Calculated properties

## W2Mo2S7Se in Pm, -0.5% biaxial strain in the (001) plane
GFN1-xTB (tight binding) results
average volume per atom: 17.3 Å3/atom

## Ag₆CTe in P6̄m2
LDA results
average volume per atom: 17.6 Å3/atom